## trigonal PdAg3YO4 (P3, No. 143)
r2SCAN results
density: 7.87 g/cc
energy relative to the most stable decomposition products: 107 meV atom⁻¹
E_coh per atom: 4.37 eV atom⁻¹
total DOS at the Fermi energy: 0.17 per eV per atom

## La5Ti4N10 (I4/mmm)
r2SCAN results
density: 6.16 g/cc
energy relative to the most stable decomposition products: -31 meV atom⁻¹
E_coh per atom: 6.25 eV atom⁻¹
total DOS at the Fermi energy: 0.18 per eV per atom

## rhombohedral Sn5Ge4 (R-3m, No. 166)
r2SCAN results
density: 5.66 g/cc
energy relative to the most stable decomposition products: 136 meV atom⁻¹
E_coh per atom: 3.40 eV atom⁻¹
total DOS at the Fermi energy: 0.16 per eV per atom

## orthorhombic TiNdTe3 (Pnma, No. 62), without spin polarization
r2SCAN+rVV10 results
density: 6.98 g/cc
total DOS at the Fermi energy: 0.843 per eV per atom

## monoclinic Ni2WO6 (Pc, No. 7)
r2SCAN+U results
density: 7.16 g/cc

## rhombohedral WCr3O6 (R3, No. 146)
r2SCAN+U results
density: 7.04 g/cc

## monoclinic NiZnLa2S6 (P21/c, No. 14)
r2SCAN+rVV10 results
density: 4.86 g/cc
energy relative to the most stable decomposition products: 91 meV atom⁻¹
E_coh per atom: 4.87 eV atom⁻¹

## monoclinic SnGe5Si (C2, No. 5)
r2SCAN results
density: 5.07 g/cc
energy relative to the most stable decomposition products: 29 meV atom⁻¹
E_coh per atom: 3.87 eV atom⁻¹

## tetragonal MoSr2O5 (P4mm, No. 99)
r2SCAN results
density: 4.49 g/cc
energy relative to the most stable decomposition products: 157 meV atom⁻¹
E_coh per atom: 5.61 eV atom⁻¹

## monoclinic calcium metasilicate (CaSiO3) (C2/c, No. 15)
r2SCAN results
density: 3.09 g/cc
energy relative to the most stable decomposition products: 41 meV atom⁻¹
E_coh per atom: 6.29 eV atom⁻¹
expt.: CaSiO3 (phase not stated): density 2.9 g/cm³

## trigonal In5C3 (P-3m1, No. 164)
r2SCAN results
density: 5.94 g/cc
E_coh per atom: 4.33 eV atom⁻¹
total DOS at the Fermi energy: 0.27 per eV per atom

## orthorhombic Hf2ZnO5 (Cmc21, No. 36)
r2SCAN results
density: 9.43 g/cc

## trigonal Pd5Te4 (P321, No. 150)
r2SCAN+rVV10 results
density: 8.52 g/cc
energy relative to the most stable decomposition products: 60 meV atom⁻¹
E_coh per atom: 3.91 eV atom⁻¹
total DOS at the Fermi energy: 0.28 per eV per atom

## monoclinic BiIn2Sb (P2/m, No. 10)
r2SCAN+rVV10 results
density: 6.71 g/cc
energy relative to the most stable decomposition products: 52 meV atom⁻¹
total DOS at the Fermi energy: 0.03 per eV per atom

## orthorhombic Al2GeSb2 (Pmn21, No. 31)
r2SCAN+rVV10 results
density: 4.41 g/cc
energy relative to the most stable decomposition products: 27 meV atom⁻¹
E_coh per atom: 3.59 eV atom⁻¹
total DOS at the Fermi energy: 0.01 per eV per atom

## cubic Cm2AgAl (Fm-3m, No. 225)
r2SCAN results
density: 10.52 g/cc
E_coh per atom: 3.75 eV atom⁻¹
total DOS at the Fermi energy: 0.876 per eV per atom

## monoclinic PtZr4Si4 (P21/c, No. 14)
r2SCAN results
density: 7.06 g/cc
energy relative to the most stable decomposition products: 167 meV atom⁻¹
E_coh per atom: 6.13 eV atom⁻¹
total DOS at the Fermi energy: 0.36 per eV per atom

## triclinic MnMo2Hf (P1, No. 1)
r2SCAN results
density: 10.34 g/cc
energy relative to the most stable decomposition products: 63 meV atom⁻¹
E_coh per atom: 5.28 eV atom⁻¹
total DOS at the Fermi energy: 0.60 per eV per atom

## triclinic VCaC (P1, No. 1)
r2SCAN results
density: 2.73 g/cc
energy relative to the most stable decomposition products: 97 meV atom⁻¹
E_coh per atom: 5.12 eV atom⁻¹
total DOS at the Fermi energy: 0.53 per eV per atom

## orthorhombic CuSi3 (Cmmm, No. 65)
r2SCAN results
density: 3.50 g/cc
energy relative to the most stable decomposition products: 79 meV atom⁻¹
E_coh per atom: 4.42 eV atom⁻¹
total DOS at the Fermi energy: 0.11 per eV per atom

## tetragonal SnPb2CaTe2Se2 (P4/mmm, No. 123)
r2SCAN+rVV10 results
density: 6.70 g/cc
energy relative to the most stable decomposition products: 83 meV atom⁻¹
E_coh per atom: 3.65 eV atom⁻¹
total DOS at the Fermi energy: 0.01 per eV per atom

## orthorhombic Sn2GeO6 (Pnnm, No. 58)
r2SCAN+rVV10 results
density: 6.77 g/cc
E_coh per atom: 5.02 eV atom⁻¹

## cubic AgCs4I3 (Im-3m, No. 229)
r2SCAN results
density: 4.40 g/cc
energy relative to the most stable decomposition products: 37 meV atom⁻¹
E_coh per atom: 2.47 eV atom⁻¹

## A-site-ordered perovskite Fe4Cu3SmO12
r2SCAN+U results
density: 6.24 g/cc
energy relative to the most stable decomposition products: 6 meV atom⁻¹